Simulation summary

Ag₃Cu₂NiSn₂ intermetallic [R3m, no. 160] by DFT (LDA) → formation energy 0.1 eV per atom
Mg₂STe [Cm, no. 8] by HSEsol → calculated band gap 2.2 eV
tungsten tetraboride [Immm, no. 71], strained +2.25% in shear between [100] and [010] by DFT (r2SCAN) → density of states within about 0.2 eV of the Fermi level 0.078 states/eV per atom, energy relative to the unstrained cell 4.209 meV/atom, shear stress 7.018 GPa
IrGa₂ intermetallic [Fm3̄m, no. 225] by PET-MAD-S 1.6 (machine-learned potential) → lowest optical phonon at the zone centre (negative if imaginary) 153.6 cm⁻¹